Calculations on SnS [P4/nmm] (Cmca starting structure) with PBEsol (remark: doubtful: it includes the strain energy of another functional's geometry) yield a ΔE relative to P4/nmm of -0.84 meV/atom.

Calculations on HfMoNb [P3m1] with HSE06 (remark: doubtful: it includes the strain energy of another functional's geometry) yield a ΔE relative to P4/nmm of 26.56 meV/atom.

Calculations on CuPt-ordered In2AsSb with PBEsol yield a ΔE relative to P4/nmm of -110.5 meV/atom.

With LDA (VWN), we obtain for SnTe3 [P4/nmm] (starting from the P21/m structure) (remark: doubtful: it includes the strain energy of another functional's geometry) a ΔE relative to P4/nmm of 0.14 meV/atom.